Calculated properties

The reaction H2O(g) → OH* + H* (dissociative adsorption; OH goes to the In atom and H to the N atom) at two top atoms that face each other across a trough (bare In and bare N) on InN(101̄0) surface without adsorbates (1.61 nm² surface cell) was studied in r2SCAN+rVV10, where its length of the new O-In bond in the product equals 2.05 Å and its length of the new H-N bond in the product equals 1.03 Å.